At the MACE-MPA-0 (machine-learned potential) level, Zn3Al2Ge3N8 (Pm, monoclinic) shows a volume of 12.3 Å³/atom.
According to SevenNet-0+D3(BJ) (machine-learned potential), SnSi2O6 (C222, orthorhombic) (at 4 GPa) has a volume of 15.5 Å³/atom.
At the GFN1-xTB (tight binding) level, ordered InP0.5As0.5 (P-4m2, tetragonal) (+2% biaxial strain in the (100) plane, other dimensions held) (remark: without LO-TO splitting) shows a top optical phonon of 306 cm-1.
According to r²SCAN+SOC, Ti12In2TlSn (P-6m2, hexagonal) (+1.5% uniaxial strain along [0001]) (remark: doubtful: it includes the strain energy of another functional's geometry) has an energy relative to the unstrained cell of -0.004 meV/atom.
According to LAK, MgIn2GeO6 (P-6m2, hexagonal) (at 4 GPa) has a computed smallest direct gap of 0.983 eV.
At the SevenNet-l3i5 (machine-learned potential) level, Cu4In3AlO8 (C2/m, monoclinic) (+1.5% biaxial strain in the (001) plane) shows an energy relative to the unstrained cell of 4.287 meV/atom and a mean in-plane stress, positive in tension of 3.458 GPa.
At the DFT-PBEsol level, a sheet of MoReSe4 shows a work function of 4.32 eV.
At the DFT-PBEsol level, β-SiC shows an energy relative to the P63mc (form 1) structure of 1.31 meV/atom.